glassy tantalum silicon lanthanum oxynitride (Ta$_{0.44}$Si$_{0.36}$La$_{0.2}$O$_{1.06}$N$_{0.707}$)
functional: hybrid DFT (HSE06)
remark: a learned potential made the glass
theoretical band gap including tail states: 3.47 eV

glassy Bi$_{0.63}$Pb$_{0.24}$Zn$_{0.13}$O$_x$
functional: r2SCAN with HSE06's shift
remark: a learned potential made the glass
theoretical Tauc gap energy E$_T$: 2.91 eV
n(633 nm): 2.386